Calculated properties

Eu2Sc2Sn2O (I4/mmm); r2SCAN meta-GGA; zz component of the Eu electric-field-gradient tensor in its principal axis system: 3.57 ×10²¹ V/m²; ηQ(Eu): 0.00; Eu quadrupolar coupling magnitude: 78.0 MHz; highest nuclear quadrupole resonance frequency of europium: 23.4 MHz; zz component of the Sc electric-field-gradient tensor in its principal axis system: -1.12 ×10²¹ V/m²; ηQ(Sc): 0.03
Ca3Rh2P3 (Cmcm); r2SCAN meta-GGA; zz component of the Rh electric-field-gradient tensor in its principal axis system: 8.28 ×10²¹ V/m²; ηQ(Rh): 0.06
Sr2NiTiO6 (Fm-3m); r²SCAN+U; zz component of the Sr electric-field-gradient tensor in its principal axis system: 0.00 ×10²¹ V/m²; zz component of the Ni electric-field-gradient tensor in its principal axis system: 0.00 ×10²¹ V/m²; zz component of the Ti electric-field-gradient tensor in its principal axis system: 0.00 ×10²¹ V/m²; zz component of the O electric-field-gradient tensor in its principal axis system: 12.7 ×10²¹ V/m²; ηQ(O): 0.00; O quadrupolar coupling magnitude: 7.84 MHz
MgRuSn (P4/nmm); r2SCAN meta-GGA; zz component of the Mg electric-field-gradient tensor in its principal axis system: -0.48 ×10²¹ V/m²; ηQ(Mg): 0.00; Mg quadrupolar coupling magnitude: 2.29 MHz; highest nuclear quadrupole resonance frequency of magnesium: 0.687 MHz; zz component of the Ru electric-field-gradient tensor in its principal axis system: 4.56 ×10²¹ V/m²; ηQ(Ru): 0.00
La3MgCo8 (P3m1); r2SCAN meta-GGA; zz component of the Mg electric-field-gradient tensor in its principal axis system: 0.36 ×10²¹ V/m²; ηQ(Mg): 0.00; Mg quadrupolar coupling magnitude: 1.72 MHz; highest nuclear quadrupole resonance frequency of magnesium: 0.517 MHz
Sr2RhAl2 (R-3m); r2SCAN meta-GGA; zz component of the Sr electric-field-gradient tensor in its principal axis system: -0.99 ×10²¹ V/m²; ηQ(Sr): 0.00; Sr quadrupolar coupling magnitude: 7.30 MHz; highest nuclear quadrupole resonance frequency of strontium: 1.22 MHz; zz component of the Rh electric-field-gradient tensor in its principal axis system: 4.27 ×10²¹ V/m²; ηQ(Rh): 0.00
YScPd (Pnma); r2SCAN meta-GGA; zz component of the Y electric-field-gradient tensor in its principal axis system: 2.02 ×10²¹ V/m²; ηQ(Y): 0.80; zz component of the Sc electric-field-gradient tensor in its principal axis system: 1.29 ×10²¹ V/m²; ηQ(Sc): 0.47; Sc quadrupolar coupling magnitude: 6.87 MHz; highest nuclear quadrupole resonance frequency of scandium: 1.44 MHz
C16H18RuS2 (P-1); r²SCAN+rVV10; zz component of the Ru electric-field-gradient tensor in its principal axis system: -4.20 ×10²¹ V/m²; ηQ(Ru): 0.97; Ru quadrupolar coupling magnitude: 46.8 MHz; highest nuclear quadrupole resonance frequency of ruthenium: 12.4 MHz
Ba2CaAg2CuF14 (C2/c); r²SCAN+U; zz component of the Ag electric-field-gradient tensor in its principal axis system: -3.57 ×10²¹ V/m²; ηQ(Ag): 0.53; zz component of the Ba electric-field-gradient tensor in its principal axis system: 4.44 ×10²¹ V/m²; ηQ(Ba): 0.80; Ba quadrupolar coupling magnitude: 25.3 MHz; highest nuclear quadrupole resonance frequency of barium: 14.0 MHz
Ba3CaPt8 (R3m); r2SCAN meta-GGA; zz component of the Ca electric-field-gradient tensor in its principal axis system: -0.11 ×10²¹ V/m²; ηQ(Ca): 0.00; Ca quadrupolar coupling magnitude: 0.112 MHz; highest nuclear quadrupole resonance frequency of calcium: 0.024 MHz
LiTlMgF6 (P42nm); r2SCAN meta-GGA; zz component of the Mg electric-field-gradient tensor in its principal axis system: 0.55 ×10²¹ V/m²; ηQ(Mg): 0.74; Mg quadrupolar coupling magnitude: 2.67 MHz; highest nuclear quadrupole resonance frequency of magnesium: 0.737 MHz
Sr4CrMoO8 (C2/m); r²SCAN+U; zz component of the Cr electric-field-gradient tensor in its principal axis system: 1.86 ×10²¹ V/m²; ηQ(Cr): 0.74; Cr quadrupolar coupling magnitude: 6.73 MHz; highest nuclear quadrupole resonance frequency of chromium: 3.66 MHz; zz component of the Mo electric-field-gradient tensor in its principal axis system: 5.24 ×10²¹ V/m²; ηQ(Mo): 0.70